DFT results

compound, symmetry, theory, electronic DOS in a window of about ±0.2 eV centered on the Fermi energy [states/eV per atom], mean Fermi speed [10⁵ m/s]
monoclinic NaAuSe₂, "C2/m, No. 12", GGA-PBEsol, 0.133, 6.923